The recoil ejection of SiF from the surface of Si(100)-(2×1), with one OH and one H on each dimer, and every OH on the same side of the row, then modified (OH replaced by F: 0.8 per nm²) (kick along the outward normal to the group SiF as a whole, which has 3 Si-Si bonds to the surface and whose Si lies 2.11 Å below the highest atom, 1.18 nm² cell at 0 K, one trajectory after a recoil of 8.701 eV) was studied in r2SCAN molecular dynamics, where its potential energy change at 8.8 fs equals 0.97 eV, its potential energy change at 19.3 fs equals 2.98 eV, its potential energy change at 29.8 fs equals 4.51 eV, its potential energy change at 44.8 fs equals 5.42 eV, its potential energy change at 59.8 fs equals 5.67 eV and its potential energy change at 79.3 fs equals 6.32 eV.